4H-silicon carbide, nitrogen at an interstitial site (N_i), 4H polytype, charge 0, spin 1/2, about Cs symmetry, nucleus: C with 4 Si at 1.85 to 1.90 Å, 2.78 Å from the atom with the most spin, mean of 4 alike / DD-PBE0 on HSE06 geometries / isotropic ¹³C hyperfine coupling constant 16.5 MHz / dipolar part of the ¹³C hyperfine interaction, (A∥ − A_iso)/2 2.74 MHz / spin density integrated over the atom's Voronoi cell 0.025 electrons